RPBE on r2SCAN+rVV10 geometries run on short-circuited Mo(110)/wurtzite Al0.67Sc0.33N(0001)/Mo(110) capacitor, 8 cation planes thick, ordered alloy with zigzag chains of the rarer cation, bcc Mo strained to fit the film, single domain, with Y in place of all the outermost cations at its top interface (remark: not checked against measurements; an interface reacted; carriers spilled into the film in r2SCAN+rVV10, so barriers and fields reflect a pinned band edge, not the interface) finished: ferroelectric modulation of the two-interface mean electron barrier (P↑ minus P↓) = 0.70 eV
RPBE on r2SCAN+rVV10 geometries run on shorted metal-ferroelectric-metal structure of Pca2_1 HfO2(001) with Ti-terminated TiN(111) as top and bottom electrodes, 8 cation planes thick, rock-salt TiN strained to fit the film, abrupt single-domain model, polarization counted from cubic fluorite, with 1/2 O removed for each outermost cation at its top interface (remark: not checked against measurements; electrons in the film probably pin an interface's barrier) finished: ferroelectric modulation of the two-interface mean electron barrier (P↑ minus P↓) = -0.53 eV
RPBE on r2SCAN+rVV10 geometries run on shorted metal-ferroelectric-metal structure of Pca2_1 Hf0.5Zr0.5O2(001) with Ti-terminated TiN(111) as top and bottom electrodes, 8 cation planes thick, ordered alloy, rock-salt TiN strained to fit the film, abrupt single-domain model, polarization counted from cubic fluorite, with 1/2 O added for each outermost cation at its top interface (remark: not checked against measurements; electrons in the film probably pin an interface's barrier) finished: ferroelectric modulation of the two-interface mean electron barrier (P↑ minus P↓) = 0.09 eV
r2SCAN+rVV10 run on shorted metal-ferroelectric-metal structure of Pca2_1 ZrO2(001) with Ti-terminated TiN(111) as top and bottom electrodes, 8 cation planes thick, rock-salt TiN strained to fit the film, abrupt single-domain model, polarization counted from cubic fluorite, with 1 O removed for each outermost cation at its top interface (remark: not checked against measurements; a band edge is near the Fermi level in r2SCAN+rVV10, so carriers may spill into the film; electrons in the film probably pin an interface's barrier) finished: ferroelectric modulation of the two-interface mean electron barrier (P↑ minus P↓) = -0.20 eV
r2SCAN+rVV10 run on metal-ferroelectric-metal stack of (001)-oriented P4mm PbTiO3 and Al(001) electrodes at zero bias, 16-cation-plane film, TiO2-terminated at the bottom and PbO-terminated at the top, Al (fcc) strained to the film in-plane lattice, sharp interfaces, single domain (remark: not checked against measurements; carriers spilled into the film in r2SCAN+rVV10, so barriers and fields reflect a pinned band edge, not the interface; an electrode reconstructed; sensitive to the k-mesh) finished: ferroelectric modulation of the two-interface mean electron barrier (P↑ minus P↓) = 0.20 eV
TASK on r2SCAN+rVV10 geometries run on wurtzite-phase Al0.67Sc0.33N (0001) layer between two grounded Ti-terminated TiN (111) contacts, 8 cation planes thick, ordered alloy with zigzag chains of the rarer cation, rock-salt TiN strained to fit the film, abrupt single-domain model, with Hf in place of all the outermost cations at its top interface (remark: not checked against measurements; the electrode is strained by up to 5.6%) finished: ferroelectric modulation of the two-interface mean electron barrier (P↑ minus P↓) = -0.67 eV
PBEsol on r2SCAN+rVV10 geometries run on metal-ferroelectric-metal stack of (111)-oriented Pca2_1 Hf0.5Zr0.5O2 and Ir(111) electrodes at zero bias, 6 cation planes thick, ordered alloy, fcc Ir strained to fit the film, abrupt single-domain model, polarization counted from cubic fluorite, with 1 O removed for each outermost cation at its top interface (remark: not checked against measurements) finished: ferroelectric modulation of the two-interface mean electron barrier (P↑ minus P↓) = -0.21 eV, Eup − E_down per unit area = 0.46 J/m²
RPBE on r2SCAN+rVV10 geometries run on MFM capacitor at 0 V (ferroelectric: Pca21 Hf0.5Zr0.5O2 (001), both electrodes: Si-terminated CoSi2 (001)), 8 cation planes thick, ordered alloy, fluorite-type CoSi2 strained to fit the film, abrupt single-domain model, polarization counted from cubic fluorite, with 1/2 O added and 1/2 H added for each outermost cation at its top interface (remark: not checked against measurements; the electrode is strained by up to 5.1%; an electrode reconstructed; electrons in the film probably pin an interface's barrier) finished: ferroelectric modulation of the two-interface mean electron barrier (P↑ minus P↓) = -1.02 eV
LDA on r2SCAN+rVV10 geometries run on (111)-oriented polar orthorhombic Hf0.5Zr0.5O2 (space group Pca2_1) between short-circuited (0001)-oriented ruthenium electrodes, 6 cation planes thick, ordered alloy, hcp Ru strained to fit the film, abrupt single-domain model, polarization counted from cubic fluorite, with Zr in place of all the outermost cations at its top interface (remark: not checked against measurements) finished: ferroelectric modulation of the two-interface mean electron barrier (P↑ minus P↓) = 0.03 eV, Eup − E_down per unit area = -0.03 J/m²
r2SCAN+rVV10 run on metal-ferroelectric-metal stack of (001)-oriented P4mm BaTiO3 and Pt(001) electrodes at zero bias, N = 17 cation planes, BaO-terminated, fcc Pt with the film's in-plane lattice constant, sharp-interface single-domain model, Pb on all terminal cation sites of the top interface (remark: not checked against measurements) finished: ferroelectric modulation of the two-interface mean electron barrier (P↑ minus P↓) = -0.36 eV, Eup − E_down per unit area = 0.37 J/m², voltage on the top electrode that equalizes the depths of the two ferroelectric wells, to first order = -0.53 V
LDA on r2SCAN+rVV10 geometries run on shorted capacitor of wurtzite Al0.67Sc0.33N (0001) on Pt(111) and under Zr-ended ZrN(111), 8 cation planes thick, ordered alloy with zigzag chains of the rarer cation, fcc Pt and rock-salt ZrN strained to fit the film, abrupt single-domain model (remark: not checked against measurements; a band edge may be pinned at the Fermi level) finished: ferroelectric modulation of the two-interface mean electron barrier (P↑ minus P↓) = -0.55 eV